Computed values

CdHgZn3Te5 (R3m) was studied in Stillinger-Weber (force field), where its lowest zone-center optical phonon frequency (negative if imaginary) equals 25.93 cm-1.
Within r2SCAN meta-GGA, tetragonal Y$_2$ZnIn (P4/mmm, tetragonal) (-1.2% uniaxial strain parallel to [001]) is found to have a lowest zone-center optical phonon frequency (negative if imaginary) of 103.8 cm-1.
Within PET-OMat-S (machine-learned potential), MgYAg2Si2 (P-3m1) is found to have a lowest zone-center optical phonon frequency (negative if imaginary) of 69.19 cm-1.
hexagonal delafossite ScCuO$_2$ (-3% uniaxial strain parallel to [1-100]) was studied in r2SCAN meta-GGA, where its lowest zone-center optical phonon frequency (negative if imaginary) equals 52.59 cm-1, its average electronic part of the relative permittivity equals 5.553 and its polarization-averaged long-wavelength refractive index equals 2.357.
Within r2SCAN meta-GGA, MgZn4Te2Se3 (Cm) is found to have a lowest zone-center optical phonon frequency (negative if imaginary) of 44.80 cm-1, an average electronic part of the relative permittivity of 6.470 and a polarization-averaged long-wavelength refractive index of 2.543.
monoclinic CaY$_2$F$_8$ (C2/m, monoclinic) was studied in SevenNet-0 (machine-learned potential), where its lowest zone-center optical phonon frequency (negative if imaginary) equals 60.05 cm-1.
Y3AgZn2 (P-3m1) was studied in PET-OMAD-S (machine-learned potential), where its lowest zone-center optical phonon frequency (negative if imaginary) equals 64.11 cm-1.
TeO3 (R-3c) (-1.6% biaxial strain in the (10-10) plane) was studied in DFT (PBEsol), where its lowest zone-center optical phonon frequency (negative if imaginary) equals 196.5 cm-1, its average electronic part of the relative permittivity equals 5.240 and its polarization-averaged long-wavelength refractive index equals 2.289.